Simulation summary

At the GGA-PBE level, WMo2ReS8 (space group #25) ([010] axis strained uniaxially by -2.4%) shows a calculated bandgap energy of 0.00 eV.
According to GGA-PBE, TaVO4 (space group #65) (at 5 GPa) has a spin polarization near EF of 89.11 % and a max. atomic spin moment ms of 1.964 Bohr magnetons.
At the r2SCAN meta-GGA level, Ag2CeAs2 (space group #164) (remark: doubtful) shows an electron effective mass of 6.91 m₀.
According to rVV10, AlB3N4 (space group #38) (at 0.5 GPa) has a lattice parameter a of 2.651 angstrom, a cell length b of 12.92 angstrom, a unit cell dimension c of 9.430 angstrom, a volumetric mass density of 2.374 g/cc, a mean nearest-neighbour (NN) spacing of 1.518 angstrom and a distance from nitrogen to the closest atom in its first coordination shell of 1.366 angstrom.
At the r2SCAN meta-GGA level, PdAu2Cu (space group #156) (at 8 GPa) shows a calculated bandgap energy of 0.00 eV.
At the GGA-PBE level, PbGe2Se3 (space group P-3m1) shows a bulk modulus K of 53 GPa.
According to DFT-LDA, Ca3BN2Br3 (space group #155) ((0001) in-plane biaxial strain of +3%) has a calculated lowest direct band-gap energy E_dir of 3.228 eV.
According to GGA-PBEsol, CuCr2S2Te2 (space group Cm) (-1.5% biaxial strain in the (100) plane) has a longest Cu bond length in the first coordination shell of 2.530 angstrom and an out-of-plane strain normal to (100) of 1.589 %.